Simulation summary

With ωB97M-V/SMD//B3LYP-D4 with no outer waters, we obtain for [WO2Cl(OH)2(H2O)]⁻ in aqueous solution (distorted octahedral, singlet) a Wiberg index W_W–Cl of 0.35, a lowest Wiberg bond index (WBI) among the tungsten–oxo bonds of 1.62, a greatest Wiberg BO of any W–oxo bond of 1.63, a Wiberg index for the tungsten–hydroxide bond of 0.75 and a W–O(H2O) WBI of 0.17.